Calculated properties

## Mg3InB2 (space group P3m1)
r²SCAN results
bulk modulus K: 75 GPa

## Ru2GaP (space group P21)
DFT-LDA results
bulk modulus K: 210 GPa

## NbMoN (space group I41md)
r²SCAN results
bulk modulus K: 283 GPa

## Li2SrSiTe4 (space group P3121)
r2SCAN+rVV10 results
bulk modulus K: 27 GPa

## IrGaGe (space group C2/m)
r²SCAN results
bulk modulus K: 151 GPa

## CuAsSe2 (space group Pnma)
r2SCAN+rVV10 results
bulk modulus K: 44 GPa

## Nb7Bi (space group Pm-3)
r²SCAN results
bulk modulus K: 170 GPa

## LiW3O8 (space group P-1)
r²SCAN results
bulk modulus K: 128 GPa

## ZnB2Se4 (space group I-4)
r²SCAN results
bulk modulus K: 71 GPa

## Ag2CuO4 (space group P21)
r2SCAN+U results
bulk modulus K: 85 GPa

## Ti2Ni2GeSi (space group P-4m2)
r²SCAN results
bulk modulus K: 165 GPa

## Ba2CaBi2 (space group Cmc21)
r2SCAN+rVV10 results
bulk modulus K: 26 GPa

## Ta4Ru2C (space group Fd-3m)
r²SCAN results
bulk modulus K: 268 GPa

## BaCrP2O7 (space group P-1)
r2SCAN+U results
bulk modulus K: 57 GPa

## Mg2BeB2C (space group P-6m2)
r²SCAN results
bulk modulus K: 144 GPa

## Tl2SrPbSi2Te6 (space group P-31c)
r2SCAN+rVV10 results
bulk modulus K: 28 GPa